Computed values

Task: estimate the r2SCAN ΔSCF result for Sc on Hf's site next to Sc on Hf's site in monoclinic HfO2 (space group P21/c) (charge 0, atom: O with 1 O at 1.49 Å, 1 Sc at 2.10 Å and 1 Hf at 2.23 Å, 2.1 Å from the defect) (remark: such values missed their lab check).
Answer: O 1s binding energy shift with respect to the corresponding site in the pristine bulk 2.45 eV, O 1s XPS chemical shift vs. the mean of all oxygen sites in the defect-free crystal 2.21 eV, initial-state component of the oxygen 1s XPS chemical shift, referenced to the same crystallographic site in the defect-free host 2.44 eV and final-state term of the O 1s CLS (referenced to the equivalent site in the defect-free bulk) 0.01 eV

Task: estimate the r2SCAN ΔSCF result for an O atom (neighbours Ga at 1.84 Å (which has 4 O), Ga at 1.88 Å (3 O), Zn at 1.94 Å (4 O); 2.94 Å from the defect) at an O vacancy (charge 0; the missing O was bonded to 3 Ga; nearest metals Ga at 1.4 Å, Ga at 1.9 Å, Ga at 2.7 Å, Zn at 3.2 Å and Ga at 3.5 Å) in amorphous Ga-Zn oxide (Ga:Zn = 2:1) (remark: not checked against measurements; a learned potential made the glass).
Answer: O 1s BE shift vs. mean O BE of the defect-free film -0.74 eV